DFT results

formula  symmetry  system  method  magnetic moment per atom [μ_B/atom]  experiment
CuFeO₄Sr₂  C2/m  at p = 3 GPa  DFT-PBEsol  0.0  -
NiO₄V  C2/m  uniaxial strain ∥ [010]: -1.5%  DFT-HSE06  0.2  -
CuAl2O4  Fd-3m  -  DFT-PBEsol  0.1  -
Co₅Ni₃Ru₂  Amm2  -  DFT-HSE06  1.4  -
AgF₆Mn  R3̄  keeping the ReAgF₆ lattice  DFT-PBEsol  0.2  -
AsC₂GaMn₄  P6̄m2  at p = 3 GPa  DFT-r2SCAN  1.1  -
Cu2Sb-type MnAlGe  P4/nmm  -  DFT (LDA)  0.5  saturation moment per atom = 0.567 μB (Cu2Sb type, spontaneous moment)
Ag₂BaMnS₄  I222  -  MS1  0.4  -